Simulation summary

1. one Sr atom on free-standing monolayer 1T-HfS2 with one S vacancy in the upper face, where it lands from above: r²SCAN+rVV10 (remark: the spin state depends on the k-mesh) Hirshfeld atomic spin moment, Sr 0.01 μ_B, total magnetic moment 2 μ_B